According to r2SCAN on r2SCAN+rVV10 geometries, a surface O atom (bonded to H and Si, and to Hf of the adsorbate; level with the adsorbate-free surface's top heavy atom) beside the adsorbed product of the step O-HfCl3* + H2O → O-HfCl2(OH)* + HCl (earlier: HfCl4 binds at O-H and loses Cl as HCl) on OH-terminated α-cristobalite SiO₂(101) bearing 4.9 single Si–OH groups per square nanometer (coverage 0.61 × 10¹⁴ cm⁻²) (remark: the product may have lower forms) has a Bader charge of O (ground state) of -1.44 e and a Bader charge of O (with the core hole, counting its charge) of -0.85 e.

According to r2SCAN, a Sn–Si defect pair (Sn_Hf–Si_Hf) in baddeleyite-type HfO₂ (charge state -2) has a Bader charge of O (one atom 1.3 Å from the defect's centre) of -1.49 e, a Bader charge of O (one atom 1.4 Å from the defect's centre) of -1.50 e, a Bader charge of O (one atom 2.4 Å from the defect's centre) of -1.50 e, a Bader charge of O (one atom 2.7 Å from the defect's centre) of -1.30 e, a Bader charge of O (one atom 2.8 Å from the defect's centre) of -1.33 e and a Bader charge of O (one atom 3.0 Å from the defect's centre, the lower in value of 2 sorts there) of -1.52 e.